hexagonal BiPbK (P-6m2) | r2SCAN with spin-orbit coupling | mean spin splitting at the Fermi level in r2SCAN 125 meV
rhombohedral PtSbSe (R3) | r2SCAN with spin-orbit coupling | mean spin splitting at the Fermi level in r2SCAN 55 meV
NbPt2Sn2 (P3m1) | r2SCAN with spin-orbit coupling | mean spin splitting at the Fermi level in r2SCAN 96 meV
cubic SnPdPo (P2_13) | r2SCAN with spin-orbit coupling | mean spin splitting at the Fermi level in r2SCAN 117 meV
orthorhombic Zr2Te5 (Pmm2) | r2SCAN with spin-orbit coupling | mean spin splitting at the Fermi level in r2SCAN 70 meV
tetragonal PtLaGe (I4_1md) | r2SCAN with spin-orbit coupling | mean spin splitting at the Fermi level in r2SCAN 144 meV
LaIrGe (I41md) | r2SCAN with spin-orbit coupling | mean spin splitting at the Fermi level in r2SCAN 141 meV
tetragonal RhLaGe3 (I4mm) | r2SCAN with spin-orbit coupling | mean spin splitting at the Fermi level in r2SCAN 39 meV
hexagonal Pb3HgPt2 (P-6m2) | r2SCAN with spin-orbit coupling | mean spin splitting at the Fermi level in r2SCAN 83 meV
orthorhombic Sn2Pt3Nb2Sb (Imm2) | r2SCAN with spin-orbit coupling | mean spin splitting at the Fermi level in r2SCAN 60 meV